Q: What does DD-PBE0 on HSE06 geometries give for the F$_{\mathrm{C}}$-F$_{\mathrm{i}}$ complex in 4H-silicon carbide in P6$_{3}$mc, hexagonal (4H polytype, charge +1, spin 1/2, on the quasi-cubic site of C, about C1 symmetry, nucleus: Si with 4 C at 1.89 to 1.91 Å, 3.26 Å from the atom with the most spin) (remark: probably depends on the cell's size)?
A: The net spin on the atom (in its Voronoi cell) is 0.017 electrons.